Ir2TiMg3 in Fd-3m, #227 by DFT-r2SCAN -> formation energy -0.6 eV per atom
BiNb3P6O24 in R3, #146 by DFT-r2SCAN -> formation energy -2.5 eV per atom